Computed values

Calculations on the thermal ALD cycle PtF6 / purge / N2H4 / purge for Pt on Pt(111) (doses: 10 Pa for 2 s then 100 Pa for 10 s, with 5 s purges) with a mean-field microkinetic model on r²SCAN+rVV10//rev-vdW-DF2 (worse than guessing on published processes) (remark: this model missed its lab check; self-limited growth) yield a net Pt growth per cycle (100 °C) of 4.5 atoms/nm².